Computed values

Compound  Functional  Remark  Static dielectric constant
amorphous Al40Hf30Si30 oxide  r²SCAN  a learned potential made the glass  9.58